Simulation summary

Q: What does PBE0-D3(BJ) give for the gas-phase reaction AsCl2(NH2) → AsCl2 + NH2 (remark: not checked against measurements)?
A: The bond dissociation enthalpy at 298 K is 284.5 kJ/mol and the entropy change of the reaction at 298 K and 1 bar is 154 J/(mol K).

Task: estimate the rev-vdW-DF2//r²SCAN+rVV10 result for the reaction Mo(CO)6 → Mo(CO)5* + CO at a full inhibitor layer of butylamine (bound by BuNH2 → C4H11N*; 1.7 per nm²), less one molecule per cell, on non-crystalline Si3N4 with 4.3 surface NH2 and 4.3 surface NH per square nanometer (1.16 nm² of surface per supercell) (remark: not checked against measurements; its edge-sharing tetrahedra may be unusually reactive; one patch of a glass that a learned potential made; the slab has a lower form).
Answer: energy of the transition state with respect to the separated reactants 0.71 eV, ΔE‡ (from the adsorbed state) 1.19 eV, shift of the transition-state energy by the inhibitor, inhibited less uninhibited surface, each at its best site 0.05 eV, ΔE_r for forming the adsorbed products from the non-interacting reactants 0.23 eV and overall reaction energy, separated reactants to separated products 0.23 eV

Task: estimate the PBE0-D3(BJ) on r²SCAN+rVV10 geometries result for one H2 molecule in ordinary-density a-SiO2 constructed with a bond-switching algorithm (diffusion bottleneck of a single cell, in an Si9O9 ring, centered 2.13 Å from the closest atom of the guest-free glass, closest contact d(H–O) = 2.24 Å) (remark: the same calculation in r2SCAN+rVV10 missed its lab check on average over such films; the glass is a bond-switching model).
Answer: activation energy for permeation, from the gas phase to the top of the easiest path through the glass 0.38 eV and activation energy for diffusion, from the most stable site to the top of the easiest path through the glass 0.53 eV

Task: estimate the r²SCAN-D4//ωB97X-D3(BJ) result for dissociative ionization of gaseous WF3(NH2) to WF3⁺ + NH2 + 2e⁻ by electron impact (remark: not checked against measurements; a ground state's spin is unsure).
Answer: thermochemical threshold E_th(0 K) 11.98 eV

Q: What does a mean-field microkinetic model on optB88-vdW//rev-vdW-DF2 (worse than guessing on published processes) give for the Ir-on-Ir(111) thermal ALD recipe (pulse 1: Ir(MeCp)(1,5-cyclooctadiene), pulse 2: NH3, pulse 3: H2) (doses: 10 Pa for 2 s then 100 Pa for 10 s then 100 Pa for 10 s, with 5 s purges, cod: 1,5-cyclooctadiene) (remark: this model missed its lab check; the model has no sink for the precursor's carbon, so any that stays limits growth; no sign that the precursor is stable; near this end, the cycles swing, perhaps falsely, and their mean is taken)?
A: The upper bound of the ALD temperature window, 50–400 °C scan is 400 °C.

Q: What does r²SCAN with semicore states give for an O atom (bonded to 1 In, 1 Ga and 1 Zn at 1.88 to 2.12 Å) in amorphous InGaZnO4 (cooled at 3 K/ps) (defect-free, quenched sample 5) (remark: such values missed their lab check; a learned potential made the glass)?
A: The NQCC C_Q for ¹⁷O is 4.14 MHz.

Q: What does r²SCAN+rVV10 give for bis(tert-butylimido)bis(dimethylamido)molybdenum adsorbed on a full inhibitor layer of ethanol (bound by EtOH → C2H5O* + ½ H2; 6.7 per nm²) on bare TiN(100) surface (1.78 nm² of surface per supercell) (remark: not checked against measurements)?
A: The energy of molecular adsorption, with negative values meaning bound is -0.65 eV.

Q: What does rev-vdW-DF2 on r²SCAN+rVV10 geometries give for the reaction Si-CH3 + CH3OH → Si-OCH3 + CH4 of one molecule with one Si-CH3 bond in methyl-terminated OSG (SiCOH) with Me/Si ≈ 0.67 (Si27C18O45H54 cell) (at one 1.84 Å bond picked for a low transition state and for a low product, with the attacked Si bonded to 3 O and 1 C, and the leaving C to 3 H and 1 Si at angles of 109°, 112° and 112° to the bond) (remark: not checked against measurements; the glass is a bond-switching model)?
A: The E(pre-reaction complex) − E(empty glass) − E(free molecule) is -0.56 eV.

Q: What does r²SCAN with HSE06 band edges + a hydrogenic model with r²SCAN's band mass give for Sn on B's site in zinc-blende BP (F-43m) (remark: this method missed its lab check)?
A: The ε(+1/0) − E_v is 1.91 eV and the E_c − ε(+1/0) is 0.06 eV.

Q: What does DD-RSH-CAM give for Cd on Sn's site in rutile SnO2 (P42/mnm) (remark: a charge may not be stable)?
A: The emission FWHM at 300 K for electron capture in charge state -1 is 0.55 eV.

Q: What does r²SCAN+rVV10 give for a free-standing ZrO2 slab (parent phase: monoclinic P21/c, orientation: (100), cation layers: 6) (unpassivated) (remark: the same calculation in HSE06 missed its lab check; the k-mesh can miss a band edge)?
A: The E_vac − E_VBM(bulk) averaged over both surfaces is 7.78 eV.

Q: What does LAK on r²SCAN geometries give for an O atom (bonded to 3 Ga; 3.66 Å from the defect) at an O vacancy (charge 0; the missing O was bonded to 3 Ga; nearest metals Ga at 1.6 Å, Ga at 1.6 Å, Ga at 3.0 Å, Ga at 3.1 Å and Ga at 3.8 Å) in amorphous-phase Ga2O3 (remark: such values missed their lab check; a learned potential made the glass)?
A: The NQCC C_Q for ¹⁷O is 3.80 MHz.